Calculated properties

carbon-depositing step CHCCCHCHC* → CHCHCCCH* + C* on mixed nickel/silicon-terminated NiSi(111)
functional: rev-vdW-DF2
remark: this method missed its lab check
barrier height from the adsorbed reactant to the transition state: 1.32 eV

reaction Al(CH3)(Cp)* → Al(CH3)* + (Cp)* on Al-terminated γ-TiAl(110)
functional: RPBE//rev-vdW-DF2
barrier height from the adsorbed reactant to the transition state: 0.28 eV

bond scission of adsorbed (CH3)3CNH2 that gives CH3C(CH2)(CH3)NH2* and H* on rhodium (111)
functional: RPBE//rev-vdW-DF2
barrier height from the adsorbed reactant to the transition state: 0.92 eV
transition-state level on the energy profile, with the gas-phase reactant as zero: 0.60 eV

the reaction C2H2* → 2 CH* on Ir(111) precovered with 7.8 CH per nm², 1.03 nm² cell
functional: r²SCAN+rVV10//rev-vdW-DF2
remark: the same calculation in rev-vdW-DF2 missed its lab check on clean surfaces' barriers; the barrier may be too high, as the path starts above the reactants' lowest state
barrier height from the adsorbed reactant to the transition state: 1.20 eV
reverse activation barrier from the separately adsorbed products: 1.37 eV

reaction Ti(N(CH3)2)3(Cp)* → Ti(cyclo[CCHCHCHCH])(N(CH3)2)3* + H* on Al-terminated Al3Ti(110)
functional: RPBE//rev-vdW-DF2
remark: the reactant is unbound in this method, so this means little
barrier height from the adsorbed reactant to the transition state: 1.76 eV

the reaction MoO(CH2CHCH2)* → Mo(CH2CHCH2)* + O* on Mo(110)
functional: RPBE//rev-vdW-DF2
barrier height from the adsorbed reactant to the transition state: 0.82 eV

surface reaction CH3NHCH* → CH3NHC* + H* on the Ni-terminated δ-Ni2Si(100) surface (axes b < a < c)
functional: RPBE//rev-vdW-DF2
barrier height from the adsorbed reactant to the transition state: 0.71 eV

reaction Ru(tmm)(CO)3* → Ru(CH2C(CH)CH2)(CO)3* + H* on Ru(0001), tmm: trimethylenemethane
functional: optB88-vdW//rev-vdW-DF2
remark: the same calculation in rev-vdW-DF2 missed its lab check
barrier height from the adsorbed reactant to the transition state: 0.49 eV
transition-state level on the energy profile, with the gas-phase reactant as zero: -2.73 eV

decomposition of adsorbed W(C2H4)F5 to adsorbed WF5 and adsorbed C2H4 on the W(110) surface
functional: RPBE//rev-vdW-DF2
remark: a bond is so stretched that an adsorbate may be little more than its pieces; the saddle is mainly another motion than the bond's breaking
barrier height from the adsorbed reactant to the transition state: 0.10 eV

HCHO(a) → HCO(a) + H(a) on the Si-terminated (10-12) face of NbSi2
functional: RPBE//rev-vdW-DF2
remark: the surface itself rearranges
barrier height from the adsorbed reactant to the transition state: 1.13 eV
transition-state level on the energy profile, with the gas-phase reactant as zero: 0.03 eV

reaction Al(N(CH3)2)(iPr-amd)* → Al(N(CH3)2)* + iPr-amd* on Al/Ni-terminated NiAl(110), iPr-amd: N,N'-diisopropylacetamidinate
functional: r²SCAN+rVV10//rev-vdW-DF2
remark: the same calculation in rev-vdW-DF2 missed its lab check; the saddle has no imaginary mode on a rigid slab; DFT didn't follow the whole path
barrier height from the adsorbed reactant to the transition state: 1.53 eV

decomposition of chemisorbed or physisorbed TiH(NH2)F to surface-bound Ti(NH2)F and H on N/Ti-terminated TiN(100)
functional: rev-vdW-DF2
remark: this method missed its lab check
barrier height from the adsorbed reactant to the transition state: 1.17 eV

the reaction CH3CCHCCH2* → CH2CCHCCH2* + H* on Al-terminated θ-CuAl2(001)
functional: rev-vdW-DF2
remark: this method missed its lab check
barrier height from the adsorbed reactant to the transition state: 1.03 eV

reaction Co(iPr-dad)* → Co(CH3CH(CH3)NCHCNCH(CH3)CH3)* + H* on Co/Si-terminated CoSi(100), iPr-dad: 1,4-diisopropyl-1,4-diazabutadiene
functional: r²SCAN+rVV10//rev-vdW-DF2
remark: the same calculation in rev-vdW-DF2 missed its lab check; the energy of spin polarization is rev-vdW-DF2's; the program warned about an electronic state; the slab's lower magnetic state isn't used
barrier height from the adsorbed reactant to the transition state: 0.62 eV

reaction Ta((CH3)3CN)(N(CH3)2)* → Ta(N(CH3)2)* + (CH3)3CN* on N-terminated ε-TaN(10-11)
functional: RPBE//rev-vdW-DF2
remark: the saddle has no imaginary mode on a rigid slab
barrier height from the adsorbed reactant to the transition state: 0.97 eV

the reaction CH3CHCH* → CH3CCH* + H* on Si-terminated NiSi2(111)
functional: RPBE//rev-vdW-DF2
barrier height from the adsorbed reactant to the transition state: 1.67 eV

CH3C(CH)(CH3)N* → CH3C(CH)CH3* + N* on the Si-terminated (10-11) surface of hexagonal MoSi2
functional: RPBE//rev-vdW-DF2
barrier height from the adsorbed reactant to the transition state: 0.78 eV

CoCl* → Co* + Cl* step on the mixed Al–Co-terminated CoAl(110) slab
functional: optB88-vdW//rev-vdW-DF2
remark: the same calculation in rev-vdW-DF2 missed its lab check; the program warned about an electronic state
barrier height from the adsorbed reactant to the transition state: 0.47 eV

reaction Mo(N(CH3)2)(NH2)* → Mo(HN(CH3)2)(NH)* on Mo/N-terminated β-Mo2N(001)
functional: RPBE//rev-vdW-DF2
barrier height from the adsorbed reactant to the transition state: 1.63 eV

decomposition of chemisorbed or physisorbed Al(C2H5)Br to surface-bound Al(C2H5) and Br on Al/Sc-terminated Al3Sc(111)
functional: rev-vdW-DF2
remark: this method missed its lab check
barrier height from the adsorbed reactant to the transition state: 0.11 eV

the reaction SiH2F2* → SiH2F* + F* on Si-terminated TaSi2(10-12)
functional: r²SCAN+rVV10//rev-vdW-DF2
remark: the same calculation in rev-vdW-DF2 missed its lab check
barrier height from the adsorbed reactant to the transition state: 0.62 eV
transition-state level on the energy profile, with the gas-phase reactant as zero: -0.33 eV

Al(CH3CH(CH2)CH3)F2* → AlF2* + CH3CH(CH2)CH3* on RhAl(110) (mixed Al/Rh termination)
functional: r²SCAN+rVV10//rev-vdW-DF2
remark: the same calculation in rev-vdW-DF2 missed its lab check
barrier height from the adsorbed reactant to the transition state: 0.33 eV
transition-state level on the energy profile, with the gas-phase reactant as zero: -1.95 eV

the reaction CH2N* → CH2* + N* on Si-terminated IrSi(011) (axes b < a < c)
functional: optB88-vdW//rev-vdW-DF2
remark: the same calculation in rev-vdW-DF2 missed its lab check
barrier height from the adsorbed reactant to the transition state: 1.97 eV

bond scission of adsorbed CH3N(CH2)NH2 that gives CH3N(CH)NH2* and H* on cobalt (0001)
functional: optB88-vdW//rev-vdW-DF2
remark: the same calculation in rev-vdW-DF2 missed its lab check
barrier height from the adsorbed reactant to the transition state: 0.60 eV